First-principles data

1. Ca2Cd3O6Sr (C2/m, #12): MACE-MPA-0+D3(BJ) (machine-learned potential) Hill-averaged shear modulus GH 53.98 GPa, isotropic Young's modulus in the Voigt–Reuss–Hill (VRH) scheme 139.2 GPa, maximum phonon frequency at Γ (simulation cell) 456.0 cm-1, ΔH_mix relative to SrCa5O6 (C2/m) and SrCd5O6 (C2/m) -12.79 meV per atom, Poisson's ratio from the Hill-averaged bulk and shear moduli 0.289, polycrystalline longitudinal elastic wave velocity vl 5.532 km/s
2. MnO2Se2Sr2Zn (Cm, #8): PET-OMat-S (machine-learned potential) Hill-averaged shear modulus GH 25.54 GPa, isotropic Young's modulus in the Voigt–Reuss–Hill (VRH) scheme 66.28 GPa, maximum phonon frequency at Γ (simulation cell) 570.4 cm-1, Poisson's ratio from the Hill-averaged bulk and shear moduli 0.297, polycrystalline longitudinal elastic wave velocity vl 4.392 km/s, transverse sound velocity vt of the polycrystalline aggregate 2.359 km/s
3. Ag4H5Li (I4/m, #87): SevenNet-l3i5 (machine-learned potential) Hill-averaged shear modulus GH 14.25 GPa, isotropic Young's modulus in the Voigt–Reuss–Hill (VRH) scheme 40.14 GPa, elastic stiffness c11 83.90 GPa, elastic stiffness c12 71.66 GPa, elastic stiffness c13 62.92 GPa, elastic stiffness c33 90.23 GPa
4. Cs2Na2HgP2 (R-3m): PET-OMat-S+D3(BJ) (machine-learned potential) Hill-averaged shear modulus GH 3.84 GPa, isotropic Young's modulus in the Voigt–Reuss–Hill (VRH) scheme 10.55 GPa, elastic stiffness c11 25.59 GPa, elastic stiffness c12 8.47 GPa, elastic stiffness c13 11.45 GPa, elastic stiffness c33 14.57 GPa
5. CuLiSc2Se4 (I-42m, #121): PET-OMat-S (machine-learned potential) Hill-averaged shear modulus GH 10.20 GPa, isotropic Young's modulus in the Voigt–Reuss–Hill (VRH) scheme 28.39 GPa, elastic stiffness c11 55.22 GPa, elastic stiffness c12 42.14 GPa, elastic stiffness c13 38.30 GPa, elastic stiffness c33 48.51 GPa
6. AgCuCdSnS4 (I-4): PBEsol Hill-averaged shear modulus GH 20.22 GPa, isotropic Young's modulus in the Voigt–Reuss–Hill (VRH) scheme 55.23 GPa, elastic stiffness c11 85.45 GPa, elastic stiffness c12 62.92 GPa, elastic stiffness c13 59.66 GPa, elastic stiffness c33 81.53 GPa
7. ordered Ba0.5Sr0.5Mg2 (Imm2, #44): PET-OMat-S (machine-learned potential) Hill-averaged shear modulus GH 7.46 GPa, isotropic Young's modulus in the Voigt–Reuss–Hill (VRH) scheme 19.73 GPa, Poisson's ratio from the Hill-averaged bulk and shear moduli 0.323, polycrystalline longitudinal elastic wave velocity vl 3.335 km/s, transverse sound velocity vt of the polycrystalline aggregate 1.706 km/s, θD^el 174.3 K
8. CuAu-ordered copper indium disulfide: PET-OMat-S (machine-learned potential) Hill-averaged shear modulus GH 25.36 GPa, isotropic Young's modulus in the Voigt–Reuss–Hill (VRH) scheme 67.35 GPa, elastic stiffness c11 111.5 GPa, elastic stiffness c12 32.30 GPa, elastic stiffness c13 54.27 GPa, elastic stiffness c33 83.12 GPa
9. Ga3AlSb2As2 (Pmm2): PBEsol Hill-averaged shear modulus GH 33.46 GPa, isotropic Young's modulus in the Voigt–Reuss–Hill (VRH) scheme 84.38 GPa, Poisson's ratio from the Hill-averaged bulk and shear moduli 0.261, hardness (Vickers, empirical estimate) 5.052 GPa, polycrystalline longitudinal elastic wave velocity vl 4.504 km/s, transverse sound velocity vt of the polycrystalline aggregate 2.562 km/s
10. BeCd3Se3Te (R3m, #160): MACE-MPA-0+D3(BJ) (machine-learned potential) Hill-averaged shear modulus GH 16.30 GPa, isotropic Young's modulus in the Voigt–Reuss–Hill (VRH) scheme 44.23 GPa, maximum phonon frequency at Γ (simulation cell) 449.8 cm-1, ΔH_mix relative to BeCd3Se4 (P-43m) and BeCd3Te4 (P-43m) 16.58 meV per atom, Poisson's ratio from the Hill-averaged bulk and shear moduli 0.357, polycrystalline longitudinal elastic wave velocity vl 3.630 km/s
11. Na3WO3F3 (R3): PET-OMat-S+D3(BJ) (machine-learned potential) Hill-averaged shear modulus GH 25.78 GPa, isotropic Young's modulus in the Voigt–Reuss–Hill (VRH) scheme 66.10 GPa, elastic stiffness c11 92.26 GPa, elastic stiffness c12 39.25 GPa, elastic stiffness c13 32.53 GPa, elastic stiffness c33 68.49 GPa
12. Ba2O6RhTa (Fm-3m, #225): PBEsol Hill-averaged shear modulus GH 99.83 GPa, isotropic Young's modulus in the Voigt–Reuss–Hill (VRH) scheme 253.5 GPa, elastic stiffness c11 360.5 GPa, elastic stiffness c12 95.03 GPa, elastic stiffness c44 82.40 GPa
13. Al6Ge2Pd (P-62m, #189): PET-OMAD-S (machine-learned potential) Hill-averaged shear modulus GH 37.84 GPa, isotropic Young's modulus in the Voigt–Reuss–Hill (VRH) scheme 99.30 GPa, elastic stiffness c11 146.9 GPa, elastic stiffness c12 77.36 GPa, elastic stiffness c13 51.96 GPa, elastic stiffness c33 139.8 GPa
14. LiNaS (P4/nmm, #129): PET-OMAD-S (machine-learned potential) Hill-averaged shear modulus GH 25.49 GPa, isotropic Young's modulus in the Voigt–Reuss–Hill (VRH) scheme 61.75 GPa, elastic stiffness c11 76.86 GPa, elastic stiffness c12 4.69 GPa, elastic stiffness c13 22.48 GPa, elastic stiffness c33 68.35 GPa
15. α-cristobalite-like carbon dioxide (P41212, #92): PET-OMAD-S (machine-learned potential) Hill-averaged shear modulus GH 140.8 GPa, isotropic Young's modulus in the Voigt–Reuss–Hill (VRH) scheme 312.4 GPa, elastic stiffness c11 354.5 GPa, elastic stiffness c12 25.25 GPa, elastic stiffness c13 61.46 GPa, elastic stiffness c33 214.2 GPa [observed: CO2 (solid, Pa-3): Young's modulus 13.12 GPa (80 K)]
16. Cs4Cu2AuAg (Pmm2): MACE-MPA-0 (machine-learned potential) Hill-averaged shear modulus GH 5.60 GPa, isotropic Young's modulus in the Voigt–Reuss–Hill (VRH) scheme 14.46 GPa, maximum phonon frequency at Γ (simulation cell) 169.8 cm-1, Poisson's ratio from the Hill-averaged bulk and shear moduli 0.290, polycrystalline longitudinal elastic wave velocity vl 2.021 km/s, transverse sound velocity vt of the polycrystalline aggregate 1.099 km/s
17. Pb6SSe4Te (P3m1): PBEsol Hill-averaged shear modulus GH 29.84 GPa, isotropic Young's modulus in the Voigt–Reuss–Hill (VRH) scheme 75.33 GPa, elastic stiffness c11 90.94 GPa, elastic stiffness c12 26.56 GPa, elastic stiffness c13 41.29 GPa
18. BBiSi2 (I-42d, #122): PET-OMAD-S (machine-learned potential) Hill-averaged shear modulus GH 47.30 GPa, isotropic Young's modulus in the Voigt–Reuss–Hill (VRH) scheme 120.2 GPa, elastic stiffness c11 138.6 GPa, elastic stiffness c12 58.62 GPa, elastic stiffness c13 66.95 GPa, elastic stiffness c33 122.0 GPa
19. Mo8W (I4/mmm, #139): EAM (force field) Hill-averaged shear modulus GH 126.9 GPa, isotropic Young's modulus in the Voigt–Reuss–Hill (VRH) scheme 329.9 GPa, elastic stiffness c11 464.1 GPa, elastic stiffness c12 179.7 GPa, elastic stiffness c13 179.7 GPa, elastic stiffness c33 464.1 GPa
20. Cu4K2Na2SeTe3 (Cm, #8): PBEsol Hill-averaged shear modulus GH 21.14 GPa, isotropic Young's modulus in the Voigt–Reuss–Hill (VRH) scheme 53.00 GPa, maximum phonon frequency at Γ (simulation cell) 218.0 cm-1, ΔH_mix relative to KNaCu2Te2 (P-3m1) and KNaCu2Se2 (P-3m1) 10.26 meV per atom, Poisson's ratio from the Hill-averaged bulk and shear moduli 0.254, polycrystalline longitudinal elastic wave velocity vl 3.678 km/s
21. As2Hg3P3Sb (P31m, #157): rVV10 Hill-averaged shear modulus GH 9.37 GPa, isotropic Young's modulus in the Voigt–Reuss–Hill (VRH) scheme 24.88 GPa, maximum phonon frequency at Γ (simulation cell) 380.5 cm-1, ΔH_mix relative to HgAsP (P3m1) and HgSbP (P3m1) 3.476 meV per atom, Poisson's ratio from the Hill-averaged bulk and shear moduli 0.327
22. C3Ta4Zr2 (P31m, #157): SevenNet-l3i5 (machine-learned potential) (remark: doubtful: the cell is unstable against strain in DFT) Hill-averaged shear modulus GH 82.66 GPa, isotropic Young's modulus in the Voigt–Reuss–Hill (VRH) scheme 218.3 GPa, elastic stiffness c11 339.3 GPa, elastic stiffness c12 127.9 GPa, elastic stiffness c13 137.5 GPa, elastic stiffness c33 339.0 GPa
23. AgLi3O6Si2 (P21, #4): SevenNet-0 (machine-learned potential) Hill-averaged shear modulus GH 28.80 GPa, isotropic Young's modulus in the Voigt–Reuss–Hill (VRH) scheme 75.58 GPa, Poisson's ratio from the Hill-averaged bulk and shear moduli 0.312, polycrystalline longitudinal elastic wave velocity vl 5.554 km/s, transverse sound velocity vt of the polycrystalline aggregate 2.903 km/s, θD^el 430.0 K
24. CdSe2TeZn2 (P3m1, #156): PBEsol Hill-averaged shear modulus GH 20.01 GPa, isotropic Young's modulus in the Voigt–Reuss–Hill (VRH) scheme 53.32 GPa, elastic stiffness c11 80.80 GPa, elastic stiffness c12 36.86 GPa, elastic stiffness c13 35.44 GPa, elastic stiffness c33 102.7 GPa